Crystal	Symmetry	Case	Method	Remark	Result
clean NiSi(010) surface (indexed in Pnma with b as the shortest axis)	-	O atom (in CO; bonded to C) of reacted Mo(CO)6 (split into C5MoO5 (on Ni and Si) and CO (on Ni)), adsorbed at an areal density of 0.89/nm²	PBEsol ΔSCF on r2SCAN+rVV10 geometries	not checked against measurements; the thin slab distorts; the surface is metastable, as it has a lower form; other products may be lower	chemical shift ΔE<sub>b</sub> of the O 1s photoelectron line against C-bonded O in Mo hexacarbonyl vapour, on adding the substrate's work function before adsorption -2.24 eV
calcium disilicide (CaSi<sub>2</sub>)	R-3m	Ca vacancy (V<sub>Ca</sub>)	RPBE + defect scattering theory	not checked against measurements	average residual resistivity per at.% over crystal directions, dilute limit 34.2 μΩ cm per at.%
diniobium nitride (Nb<sub>2</sub>N)	P-31m	Co impurity, rich limits from the elemental reference phases or the onset of spontaneous vacancy formation, neglecting secondary compound phases	RPBE on r2SCAN geometries	the same calculation in r2SCAN missed its lab check; this route is in doubt	equilibrium activation energy Q for diffusion via Nb vacancies in the Nb-rich limit, measured from its lowest-energy site 4.90 eV; equilibrium activation energy for diffusion by the Nb vacancy mechanism, relative to its most stable site (N-rich limit) 3.68 eV
gaseous BiF2	-	name: bismuth difluoride	ωB97X-D3(BJ)	-	central atom–ligand distance d(Bi–F) 2.007 angstrom; F–Bi–F angle 96 °